{"compound": "a-Si3N4 with an areal density of 4.3 per nm² for NH2 and 4.3 per nm² for NH", "system": "reaction N-H* + Ru(tmm)(CO)3 → N-Ru(CO)3(tmm·H)* (Ru(tmm)(CO)3 = tricarbonyl(trimethylenemethane)ruthenium) at a full inhibitor layer of 2,2,6,6-tetramethyl-3,5-heptanedione (enol) (bound by Hthd + NH2* → C11H19O2* + NH3; 1.7 per nm²), less one molecule per cell,, supercell area of 1.16 nm²", "method": "HSE06-D3(BJ)//r2SCAN+rVV10", "remark": "not checked against measurements; from a constrained structure, not a true saddle; its edge-sharing tetrahedra may be unusually reactive; one patch of a glass that a learned potential made; the reference layer relaxed to a lower form; the slab has a lower form; the true top may be higher", "transition-state energy (relative to the separated reactants) [eV]": 0.42, "activation barrier (from the adsorbed state) [eV]": 1.21, "shift of the transition-state energy by the inhibitor (inhibited less uninhibited surface, each at its best site) [eV]": 0.07}
{"compound": "clean W(110)", "system": "reaction [I]* + HfCp(NMe2)3 → NMe2* + [I]Hf(C5H5)(NMe2)2 (HfCp(NMe2)3 = (cyclopentadienyl)tris(dimethylamido)hafnium) at a full inhibitor layer of iodoethane (bound by EtI → C2H4* + I* + ½ H2; 2.7 per nm²), supercell area of 1.48 nm²", "method": "rev-vdW-DF2//r2SCAN+rVV10", "remark": "not checked against measurements", "transition-state energy (relative to the separated reactants) [eV]": 1.22, "activation barrier (from the adsorbed state) [eV]": 1.87, "reaction energy (from the separated reactants to the adsorbed products) [eV]": -0.01, "reaction energy (from the separated reactants to the separated products) [eV]": 0.32}
{"compound": "a-SiO2 with a surface OH coverage of 4.1 per nm²", "system": "reaction O-H* + Ru(EtCp)2 → O-Ru(EtCp)* + EtCpH (Ru(EtCp)2 = bis(ethylcyclopentadienyl)ruthenium) at a full inhibitor layer of pivalic acid (bound by tBuCOOH + OH* → C5H9O2* + H2O; 2.8 per nm²), less one molecule per cell,, supercell area of 1.45 nm²", "method": "HSE06-D3(BJ)//r2SCAN+rVV10", "remark": "not checked against measurements; an unconfirmed saddle; one patch of a glass that a learned potential made; the slab has a lower form", "transition-state energy (relative to the separated reactants) [eV]": 1.27, "activation barrier (from the adsorbed state) [eV]": 2.29}
{"compound": "clean Ru(0001)", "system": "reaction Hf(NO3)4 → HfN4O12* (with its ring open) at a full inhibitor layer of bis(dimethylamino)dimethylsilane (bound by SiMe2(NMe2)2 → SiC6H17N2* + ½ H2; 1.9 per nm²), supercell area of 1.57 nm²", "method": "r2SCAN+rVV10", "remark": "not checked against measurements; the inhibitors move aside, over an unknown barrier", "transition-state energy (relative to the separated reactants) [eV]": -2.55, "activation barrier (from the adsorbed state) [eV]": 0.27, "reaction energy (from the separated reactants to the adsorbed products) [eV]": -4.00}
{"compound": "a-HfO2 with a surface OH coverage of 6.7 per nm²", "system": "reaction O-H* + HfCl4 → O-HfCl3* + HCl at a full inhibitor layer of ethanol (bound by EtOH + OH* → C2H5O* + H2O; 5.9 per nm²), less one molecule per cell,, supercell area of 1.19 nm²", "method": "HSE06-D3(BJ)//r2SCAN+rVV10", "remark": "not checked against measurements; one patch of a glass that a learned potential made", "transition-state energy (relative to the separated reactants) [eV]": 0.25, "activation barrier (from the adsorbed state) [eV]": 1.07, "shift of the transition-state energy by the inhibitor (inhibited less uninhibited surface, each at its best site) [eV]": 2.02, "reaction energy (from the separated reactants to the adsorbed products) [eV]": 0.19, "reaction energy (from the separated reactants to the separated products) [eV]": 0.34}